Compound  System  Theory  Remark  Impurity segregation energy with respect to a substitutional lattice site in bulk CoSi2 (negative if bound) [eV]
Ru replacing Co at the Σ9 (221) symmetric tilt grain boundary about [1-10] in fluorite-type CoSi2  solute swapped for a Co atom 1.4 Å from the plane of the boundary, one per 1.27 nm² of boundary area  r2SCAN meta-GGA  not checked against measurements  -0.22